Calculated properties

Formula & Space group & System & Method & Remark & Result \\
\hline
amorphous 2:3:1 indium-gallium-zinc oxide & - & O atom (bonded to 2 In and 1 Ga; 3.89 Å from the defect) at an O vacancy (charge +2; the missing O was bonded to 4 In; nearest metals In at 2.0 Å, In at 2.3 Å, In at 2.3 Å, In at 2.4 Å and Ga at 3.8 Å) & LAK on r²SCAN geometries & such values missed their lab check; a learned potential made the glass; includes a lasting rearrangement of the glass & ¹⁷O quadrupolar coupling constant C_Q 4.65 MHz \\
α-Al2O3 & R-3c & Ru on Al's site, charge 0, spin 1/2, about C3 symmetry & PBEsol on HSE06 geometries & - & N↑ − N↓ summed over all Al atoms 0.02 electrons; N↑ − N↓ summed over all O atoms 0.21 electrons; N↑ − N↓ summed over all Ru atoms 0.77 electrons \\